DFT results

* HfCl3 + SiH3 dissociation channel of the isolated Hf(SiH3)Cl3 molecule: ωB97M-V//ωB97X-D3(BJ) (remark: not checked against measurements) ΔE_diss(0 K) 2.67 eV
* gas-phase dissociation toluene → Ph + CH3: CCSD(T)//ωB97X-D3(BJ) (remark: not checked against measurements) ΔE_diss(0 K) 4.38 eV